First-principles data

At the r2SCAN level, trirutile magnesium antimonate (300 K) shows an a-axis phonon thermal conductivity κ$_{ph}$ of 28 W/mK, a phonon thermal conductivity along b of 28 W/mK and a lattice part of the thermal conductivity along c of 33 W/mK.
According to r2SCAN+U, SrZnNi(PO$_4$)$_2$ (P$\bar{1}$) (300 K) has an a-axis phonon thermal conductivity κ$_{ph}$ of 3.3 W/mK, a phonon thermal conductivity along b of 2.5 W/mK and a lattice part of the thermal conductivity along c of 2.6 W/mK.